First-principles data

DFT (r2SCAN) run on Ti3RhAl3Sn2 in No. 189 (remark: doubtful) finished: resistivity at 300 K = 311.0 μΩ cm
AM05 run on CsRbLi2Te2 in No. 99 (remark: without LO-TO splitting) finished: highest zone-center phonon frequency = 308 cm⁻¹
HSE06+D3(BJ) run on β-V2O5 in P21/m, +2.4% uniaxial strain along [100], other dimensions held finished: lowest optical phonon at the zone centre (negative if imaginary) = 87.03 cm⁻¹
DFT (r2SCAN) run on CaHgNi4 in No. 216 finished: density = 9.276 g/cm³
hybrid DFT (HSE06) run on Ti2Mo in No. 63 finished: formation energy = -0.02 eV per atom
DFT (r2SCAN) run on MgScIrGe in No. 216 finished: hole mass (harmonic mean over directions) = 0.373 m_e
rev-vdW-DF2 run on Ba2LaRuO6 in No. 2, (100) biaxial strain, ε_∥ = +1%, ε_⊥ = 0 (remark: not the ground state) finished: net magnetic moment = 0.30 μB per atom
DFT (r2SCAN) run on Hf3ZrSe8 in No. 12 finished: volume = 25.4 Å³ per atom